Calculated properties

Q: What does r²SCAN+rVV10 give for La4CSe2S (space group P2/m, #10)?
A: The CIELAB lightness L* is 49, the color coordinate a* is 8, the yellowness (b*) is -4 and the CIELAB chroma C* is 9.

Task: estimate the r2SCAN result for PdAg6Au5 (space group C2/m).
Answer: CIELAB lightness L* 85, color coordinate a* 0.00, yellowness (b*) 14 and CIELAB chroma C* 14

Q: What does r2SCAN give for Sc2Ru3Al (space group P63/mmc)?
A: The CIELAB lightness L* is 82, the color coordinate a* is 0.00, the yellowness (b*) is -1 and the CIELAB chroma C* is 1.

Q: What does r2SCAN give for Sr2Pd4ZnAs3 (space group P-4m2)?
A: The CIELAB lightness L* is 78, the color coordinate a* is -2, the yellowness (b*) is 18 and the CIELAB chroma C* is 18.

Task: estimate the r2SCAN result for Co5PtS8 (space group F-43m).
Answer: CIELAB lightness L* 72, color coordinate a* 0.00, yellowness (b*) 2 and CIELAB chroma C* 2

Task: estimate the r2SCAN result for RhLaCN (space group P4/nmm, #129).
Answer: CIELAB lightness L* 65, color coordinate a* 2, yellowness (b*) -8 and CIELAB chroma C* 9

Task: estimate the r2SCAN result for Rh2Mo (space group Pnma, #62).
Answer: CIELAB lightness L* 86, color coordinate a* -1, yellowness (b*) 0.00 and CIELAB chroma C* 1

Task: estimate the r²SCAN+U result for Ruddlesden-Popper Co2Sr3O7.
Answer: CIELAB lightness L* 69, color coordinate a* 5, yellowness (b*) 10 and CIELAB chroma C* 11

Q: What does r2SCAN give for AlFe3Nb2 (space group P63/mmc, #194)?
A: The CIELAB lightness L* is 80, the color coordinate a* is 0.00, the yellowness (b*) is 0.00 and the CIELAB chroma C* is 0.00.

Task: estimate the r2SCAN result for BaRh6Ge4 (space group P-6m2).
Answer: CIELAB lightness L* 78, color coordinate a* 1, yellowness (b*) 5 and CIELAB chroma C* 5

Q: What does r2SCAN give for Ni2Sc5Ge (space group I4/mcm, #140)?
A: The CIELAB lightness L* is 76, the color coordinate a* is 5, the yellowness (b*) is 4 and the CIELAB chroma C* is 6.

Q: What does r2SCAN give for Zn2SrSi2 (space group P4/nmm, #129)?
A: The CIELAB lightness L* is 74, the color coordinate a* is -1, the yellowness (b*) is -8 and the CIELAB chroma C* is 8.